First-principles data

α-quartz SiO2(10-10) with 7.6 vicinal silanols per nm², etch step (*O)2SiF2 + HF(g) + NH3(g) → (*O)SiF3 + *OH + NH3(g) (HF breaking the Si-O back bond, with NH3 as the proton's relay; once the site has reacted with 1 HF), 1.31 nm² cell; r2SCAN+rVV10; post-reaction outward dipole of the simulation cell minus that of the pre-reaction surface (any gas-phase product excluded) 0.19 e Å
Si (001) 2x1 (clean surface), reaction GeH3SiH3(g) → GeH2SiH3* + H* (dissociative adsorption) at neighbouring atoms of two dimers in one row (bare Si and bare Si), 2.36 nm² cell; r2SCAN+rVV10; change in outward electric dipole moment per cell on forming the activated complex from the unreacted surface 0.42 e Å; Hirshfeld charge at the TS geometry of the Ge atom taking part in the reaction 0.18 e; Hirshfeld charge at the TS geometry of the H atom taking part in the reaction -0.07 e; product-state change in the outward cell dipole, referenced to the surface before the step 0.46 e Å